{"formula": "Al3 Ni1 Y3 Zn2(10-10) surface", "sg": "P-62m, no. 189", "case": "6.0 Å film", "xc": "BLYP", "density of states within about 0.2 eV of the Fermi energy [states/eV per atom]": 0.948}
{"formula": "Ti2Co", "sg": "I4/mcm", "xc": "DFT-PBEsol", "density of states within about 0.2 eV of the Fermi energy [states/eV per atom]": 1.359}
{"formula": "Ni8 P2 Sc1(001) surface", "sg": "C2/m, no. 12", "case": "13.4 Å film", "xc": "vdW-DF-cx", "density of states within about 0.2 eV of the Fermi energy [states/eV per atom]": 0.680}
{"formula": "Ru1 V3(110) surface", "sg": "Fm-3m, no. 225", "case": "8.4 Å film", "xc": "HISS", "density of states within about 0.2 eV of the Fermi energy [states/eV per atom]": 0.624}
{"formula": "Al1 Cu1 Ir1 Ni1", "sg": "F-43m, no. 216", "xc": "DFT-r2SCAN", "density of states within about 0.2 eV of the Fermi energy [states/eV per atom]": 0.443, "avg. Fermi velocity v_F [10⁵ m/s]": 4.634}
{"formula": "Al2 Mn1(010) surface", "sg": "Fddd, no. 70", "case": "5.9 Å film", "xc": "DFT-HSE06", "density of states within about 0.2 eV of the Fermi energy [states/eV per atom]": 0.334, "spin polarization near E_F [%]": -37.55, "largest atomic spin magnetic moment [μ_B]": 3.572}
{"formula": "Au1 Pd3(100) surface", "sg": "I4/mmm, no. 139", "case": "7.9 Å film", "xc": "v2-sregTM", "density of states within about 0.2 eV of the Fermi energy [states/eV per atom]": 1.617}
{"formula": "Y2CuTe", "case": "(010) film, about 11 Å thick (on the ordered crystal's own axes), with Se for the outermost Te", "xc": "GAM", "density of states within about 0.2 eV of the Fermi energy [states/eV per atom]": 0.996}
{"formula": "Co5 Ta1(100) surface", "sg": "Cmmm, no. 65", "case": "7.1 Å film", "xc": "DFT-HSE06", "density of states within about 0.2 eV of the Fermi energy [states/eV per atom]": 0.337, "spin polarization near E_F [%]": 36.38, "largest atomic spin magnetic moment [μ_B]": 2.195}
{"formula": "Ag1 W1(100) surface", "sg": "Cmme, no. 67", "case": "7.9 Å film", "xc": "DFT (LDA)", "density of states within about 0.2 eV of the Fermi energy [states/eV per atom]": 0.457}
{"formula": "Ir1 Si1 Y2(010) surface", "sg": "Amm2, no. 38", "case": "10.3 Å film", "xc": "TASK", "density of states within about 0.2 eV of the Fermi energy [states/eV per atom]": 0.597}
{"formula": "ScPd6Ga2", "sg": "C2/m", "case": "(100) surface, 7.6 Å film", "xc": "r2SCAN+D3(BJ)", "density of states within about 0.2 eV of the Fermi energy [states/eV per atom]": 0.481}
{"formula": "NbWSi2C4", "sg": "P3m1", "case": "(11-20) surface, 6.3 Å film", "xc": "vdW-DF2", "density of states within about 0.2 eV of the Fermi energy [states/eV per atom]": 0.202}
{"formula": "Au1 C2 Sb1 Ti4(11-20) surface", "sg": "P-6m2, no. 187", "case": "6.2 Å film", "xc": "DFT-r2SCAN", "density of states within about 0.2 eV of the Fermi energy [states/eV per atom]": 0.659}
{"formula": "Sb1 Sc5 Te4(100) surface", "sg": "I4/m, no. 87", "case": "9.2 Å film", "xc": "DFT (LDA)", "density of states within about 0.2 eV of the Fermi energy [states/eV per atom]": 0.729}
{"formula": "Pd3Se2", "sg": "Cmcm", "xc": "DFT-r2SCAN", "density of states within about 0.2 eV of the Fermi energy [states/eV per atom]": 0.592}
{"formula": "Ag5 Pt1(10-10) surface", "sg": "P-62m, no. 189", "case": "8.5 Å film", "xc": "DFT-PBEsol", "density of states within about 0.2 eV of the Fermi energy [states/eV per atom]": 0.327}
{"formula": "CuAsSe", "sg": "Pnma", "case": "(100) surface, 11.6 Å film", "xc": "vdW-DF2", "density of states within about 0.2 eV of the Fermi energy [states/eV per atom]": 0.067}
{"formula": "Al1 Mg1 Y1(10-10) surface", "sg": "P63/mmc, no. 194", "case": "13.1 Å film", "xc": "DFT-PBEsol", "density of states within about 0.2 eV of the Fermi energy [states/eV per atom]": 0.815}
{"formula": "Pt1 Ta1", "sg": "Pmma, no. 51", "xc": "AM05", "density of states within about 0.2 eV of the Fermi energy [states/eV per atom]": 0.795, "avg. Fermi velocity v_F [10⁵ m/s]": 4.015}
{"formula": "Au2 Sb1 Te1(11-20) surface", "sg": "R-3m, no. 166", "case": "6.1 Å film", "xc": "mTASK", "density of states within about 0.2 eV of the Fermi energy [states/eV per atom]": 0.388}
{"formula": "La2Pd6Al", "case": "(10-10) film, about 10 Å thick (on the ordered crystal's own axes)", "xc": "DFT (LDA)", "density of states within about 0.2 eV of the Fermi energy [states/eV per atom]": 0.437}
{"formula": "Bi2AsS", "sg": "R-3m", "case": "(11-20) surface, 6.0 Å film", "xc": "DFT-HSE06", "remark": "doubtful", "density of states within about 0.2 eV of the Fermi energy [states/eV per atom]": 0.349}
{"formula": "TiSbSe4", "sg": "C2/m", "case": "sheet, 1 layer", "xc": "r2SCAN+D3(BJ)", "density of states within about 0.2 eV of the Fermi energy [states/eV per atom]": 0.372}
{"formula": "BaCu8P4", "sg": "P-1", "case": "(100) surface, 10.1 Å film", "xc": "DFT-r2SCAN", "density of states within about 0.2 eV of the Fermi energy [states/eV per atom]": 0.360}
{"formula": "Ag1 Mg1 Sn1(110) surface", "sg": "I4/mmm, no. 139", "case": "9.0 Å film", "xc": "DFT (LDA)", "density of states within about 0.2 eV of the Fermi energy [states/eV per atom]": 0.282}
{"formula": "As1 Cr1 Rh1(10-10) surface", "sg": "P-62m, no. 189", "case": "5.5 Å film", "xc": "AM05", "remark": "not the ground state", "density of states within about 0.2 eV of the Fermi energy [states/eV per atom]": 0.755, "spin polarization near E_F [%]": 32.94, "largest atomic spin magnetic moment [μ_B]": 3.602}
{"formula": "Ge4 Ir2 Pt1(001) surface", "sg": "C2/m, no. 12", "case": "5.6 Å film", "xc": "SOGGA", "density of states within about 0.2 eV of the Fermi energy [states/eV per atom]": 0.629}
{"formula": "Mo4 Zr1(100) surface", "sg": "I4/m, no. 87", "case": "3.6 Å film", "xc": "SG4", "density of states within about 0.2 eV of the Fermi energy [states/eV per atom]": 1.180}
{"formula": "Ti4MnRh3", "sg": "P4/mmm", "case": "(110) surface, 6.3 Å film", "xc": "DFT-r2SCAN", "density of states within about 0.2 eV of the Fermi energy [states/eV per atom]": 0.876}
{"formula": "Au1 Ba1 Ga2(001) surface", "sg": "Cmcm, no. 63", "case": "10.8 Å film", "xc": "WC", "density of states within about 0.2 eV of the Fermi energy [states/eV per atom]": 0.556}
{"formula": "Al2 Au1 Sc3(110) surface", "sg": "P4/mmm, no. 123", "case": "9.6 Å film", "xc": "r2SCAN+SOC", "density of states within about 0.2 eV of the Fermi energy [states/eV per atom]": 0.759}